First-principles data

a-InGaZnO$_4$ cooled at a rate of 3 × 10¹² K/s, Ga atom (with a share of the trapped electrons; neighbours O at 1.85, 1.88 and 1.96 Å; nearest metal In at 2.64 Å; 2.63 Å from the defect) at interstitial H (charge -1; as a hydroxyl; nearest metals Ga at 2.4 Å, Zn at 2.6 Å, Ga at 2.6 Å, In at 2.7 Å and In at 2.9 Å)
functional: r2SCAN
remark: a learned potential made the glass; metals trap two of the electrons, and in HSE06 such forms are almost never as stable as charge +1; includes a lasting rearrangement of the glass
gain of s electrons in the atom's sphere (relative to the same atom without the defect): 0.09